First-principles data

In the lab, NaHSe (II, R-3m) shows a formation enthalpy of -27.8 kcal/mol, or -0.402 eV/atom. DFT (LDA) predicts that monoclinic NaHSe (sodium hydrogen selenide) (space group P2_1/m) has a ΔHf of -0.62 eV atom⁻¹. DFT-PBEsol predicts that orthorhombic TaNbBiO7F (space group Amm2) has a ΔHf of -2.18 eV atom⁻¹. When NbO (Pm-3m) is measured, the formation enthalpy is -412 kJ/mol (298 K). DFT-r2SCAN predicts that hexagonal NbO (niobium monoxide) (space group P-6m2) has a ΔHf of -1.70 eV atom⁻¹. DFT-r2SCAN gives hexagonal Al3Y3AgCuCd (space group P-6) a ΔHf of -0.47 eV atom⁻¹. Experimentally, LaC2 (I4/mmm) has a formation enthalpy of -17 kcal/mol (298 K). r2SCAN-L predicts that cubic LaC2 (lanthanum dicarbide) (space group Fm-3m) has a ΔHf of 1.64 eV atom⁻¹. MACE-MPA-0 (machine-learned potential) gives monoclinic Sc3PS2 (space group C2/c) a ΔHf of -1.80 eV atom⁻¹. DFT-PBEsol predicts that tetragonal PdNiSn (space group P4/nmm) has a ΔHf of -0.35 eV atom⁻¹. WC gives Zn2Cd3Se3Te2 (space group R3m) (remark: doubtful: it includes the strain energy of another functional's geometry) a ΔHf of -0.44 eV atom⁻¹. DFT-PBEsol gives cubic LiSbF6 (lithium hexafluoroantimonate) (space group Fm-3m) a ΔHf of -2.55 eV atom⁻¹. DFT-PBEsol gives rhombohedral In2Al3AsP4 (space group R3m) a ΔHf of -0.38 eV atom⁻¹. r2SCAN+rVV10 predicts that tetragonal Ti4NbMoNi2 (space group P4/mmm) has a ΔHf of -0.20 eV atom⁻¹. DFT-PBEsol predicts that rhombohedral ZnAlSbSe (space group R3m) has a ΔHf of -0.36 eV atom⁻¹. HSE06+D3(BJ) predicts that HfTaNb2S8 (space group C2/m) (remark: doubtful: it includes the strain energy of another functional's geometry) has a ΔHf of -1.36 eV atom⁻¹. OFR2 gives rhombohedral Mg2Hg2ZnTe5 (space group R3m) (R3m chemical order, 12% hetero-pairs) (remark: doubtful: it includes the strain energy of another functional's geometry) a ΔHf of -0.51 eV atom⁻¹. Experimentally, NbS2 (phase not stated) has a formation enthalpy of -356 kJ/mol (298.15 K). DFT (LDA) gives 2H-NbS2 (space group P63/mmc) (remark: doubtful: it includes the strain energy of another functional's geometry) a ΔHf of -1.34 eV atom⁻¹. PET-OMat-S (machine-learned potential) gives tetragonal Sc2PdAl4Ge2 (space group I4/mmm) a ΔHf of -0.58 eV atom⁻¹. AM05 predicts that tetragonal LaAu2Cd2 (space group I4/mmm) has a ΔHf of -0.49 eV atom⁻¹. rVV10 gives C36H30O6 (space group P-1) (remark: doubtful: the cell isn't fully relaxed) a ΔHf of -0.16 eV atom⁻¹. LAK predicts that tetragonal HfZr4Zn (space group P4/mmm) (remark: doubtful: it includes the strain energy of another functional's geometry) has a ΔHf of -0.03 eV atom⁻¹. DFT-r2SCAN gives tetragonal In3PtAu2 (space group P4/mmm) a ΔHf of -0.22 eV atom⁻¹. optB86b-vdW gives HfNbCoSi2 (space group C2/m) (remark: doubtful: it includes the strain energy of another functional's geometry) a ΔHf of -0.77 eV atom⁻¹. DFT-PBEsol gives tetragonal Cd4HgSe5 (space group I4/mmm) a ΔHf of -0.39 eV atom⁻¹. MACE-MPA-0 (machine-learned potential) gives monoclinic PdNi7Si8 (space group Cm) a ΔHf of -0.50 eV atom⁻¹. DFT-PBEsol predicts that hexagonal Sc6PtS2 (space group P-62m) has a ΔHf of -1.08 eV atom⁻¹. PET-OMat-S (machine-learned potential) gives tetragonal W8Re (space group I4/mmm) a ΔHf of 0.02 eV atom⁻¹. DFT-PBEsol predicts that orthorhombic Sr4Cd3Ga (space group Pmm2) has a ΔHf of -0.30 eV atom⁻¹. PET-OMat-S (machine-learned potential) predicts that orthorhombic Hf2ZrCo4Ge2Si2 (space group Immm) has a ΔHf of -0.76 eV atom⁻¹. vdW-DF2 predicts that Cu2ZnPbTe4 (space group Aem2) (remark: doubtful: it includes the strain energy of another functional's geometry) has a ΔHf of -0.15 eV atom⁻¹. SCAN+rVV10 gives tetragonal Fe14CoNi (space group I4/mmm) (remark: doubtful: it includes the strain energy of another functional's geometry) a ΔHf of -0.07 eV atom⁻¹. BLYP predicts that trigonal Ca2MgS3 (space group P-3m1) has a ΔHf of -2.01 eV atom⁻¹. DFT (LDA) predicts that rhombohedral YVNi2Sn2 (space group R3m) (remark: doubtful: it includes the strain energy of another functional's geometry) has a ΔHf of -0.46 eV atom⁻¹. DFT-HSE06 gives rhombohedral GeHfO3 (space group R3m) a ΔHf of -2.61 eV atom⁻¹.